With r2SCAN+rVV10 shifted to the HSE06 gap, we obtain for K<sub>3</sub>TlTh<sub>2</sub>S<sub>6</sub> (C2/m) a refractive index at long wavelengths of 2.25, an electronic permittivity of 5.08, a refractive index at 589 nm of 2.40, a birefringence at long wavelengths of 0.187, a birefringence at 589 nm of 0.263 and an onset of direct absorption at 1 per μm of 3.01 eV. With r2SCAN meta-GGA, we obtain for LaPd<sub>2</sub>Zn<sub>9</sub> (I4<sub>1</sub>/amd) an interband ε2 (0.5 eV) of 130, an interband ε2 (0.75 eV) of 66, an interband ε2 (1 eV) of 43, an interband ε2 (1.25 eV) of 37, an interband ε2 (1.5 eV) of 32 and an interband ε2 (2 eV) of 20. With r2SCAN meta-GGA, we obtain for La<sub>2</sub>Ni<sub>4</sub>GaGe<sub>3</sub> (P-4m2) a permittivity at 633 nm (ε1) of -2.9 and a permittivity at 633 nm (ε2) of 13. When Sr4In2N (I41/amd) is measured, the density is 4.69 g/cm³ (tetragonal, calculated from X-ray cell). Calculations on Sr<sub>4</sub>In<sub>2</sub>N (I4<sub>1</sub>/amd) with r2SCAN meta-GGA yield a shear modulus of 25.5 GPa, a Young's modulus of 62.1 GPa, a Poisson ratio of 0.22, a density of 4.69 g/cm³, a hydrostatic bulk modulus of 36.7 GPa and a universal anisotropy index of 0.14. Calculations on Ba<sub>2</sub>CuAu<sub>3</sub> (Fmmm) with r2SCAN meta-GGA yield an absorption of a small sphere in water (400 to 700 nm) of 23 μm²/μm³ and an absorption of a small sphere in water (700 to 1350 nm) of 10 μm²/μm³. With r2SCAN+rVV10, we obtain for US2Cl2 (C2/m, No. 12) a mean electron mass of 14.00 electron masses. Calculations on Mg<sub>3</sub>ZrIn<sub>4</sub> (I4/mmm) with r2SCAN meta-GGA (remark: metallic, and in good metals electrons carry most of the heat) yield a bulk over shear modulus of 2.63, a longitudinal sound speed of 3.97 km/s, a transverse sound speed of 1.99 km/s, a mean sound speed of 2.24 km/s, a Debye temperature of 238 K and a minimum lattice thermal conductivity of 0.56 W/(m K). With r2SCAN meta-GGA, we obtain for Y<sub>6</sub>CTe<sub>3</sub>S<sub>2</sub> (C2/m) an elastic constant (C11) of 146 GPa, an elastic constant (C12) of 37.2 GPa, an elastic constant (C13) of 53.3 GPa, an elastic constant (C22) of 145 GPa, an elastic constant (C23) of 52.8 GPa and an elastic constant (C33) of 141 GPa.